{"formula": "LaScSe3", "sg": "No. 62", "xc": "hybrid DFT (HSE06)", "computed smallest valence-to-conduction band separation at the same k-point [eV]": 2.26}